Computed values

* orthorhombic Ti2NbGa (221) surface [Cmcm]: DFT (r2SCAN) work function φ 4.28 eV
* tetragonal AgAu5Ga (001) surface [P4/mmm]: DFT (r2SCAN) work function φ 4.71 eV
* higher manganese silicide Mn4Si7 (112) surface, ISPIN = 1: DFT (PBEsol) work function φ 4.62 eV
* tetragonal SmTiGe (001) surface [I4/mmm]: DFT (r2SCAN) work function φ 2.31 eV
* Zr5RuSb3 [P63/mcm], (10-10) surface: DFT (PBEsol) work function φ 3.98 eV
* monoclinic BeHf6N4 (131) surface [C2/m]: DFT (r2SCAN) work function φ 3.41 eV
* hexagonal ZrRuSi (20-21) surface [P-62m]: DFT (PBEsol) work function φ 4.22 eV
* hexagonal Hf5Al3N (10-10) surface [P6_3/mcm]: DFT (r2SCAN) work function φ 4.64 eV
* cubic Nb3Tc (110) surface [Fm-3m]: DFT (r2SCAN) work function φ 4.42 eV
* LiMgAg3 [P21/m], (10-1) surface: DFT (r2SCAN) work function φ 3.44 eV
* PdTe5 [P2/m], (10-1) surface: DFT (r2SCAN) work function φ 4.74 eV
* rhombohedral Cr3N2 (01-12) surface [R-3c]: DFT (r2SCAN) work function φ 3.78 eV
* cubic Ca2Pd6Sb (100) surface [Fm-3m]: DFT (r2SCAN) work function φ 3.28 eV
* hexagonal Y4SiN3 (10-12) surface [P6_3/mmc]: DFT (r2SCAN) work function φ 2.92 eV
* Zr6RuO [P-1], (213) surface: DFT (r2SCAN) work function φ 3.42 eV
* tetragonal NdZrIr (103) surface [P4/nmm]: DFT (r2SCAN) work function φ 3.02 eV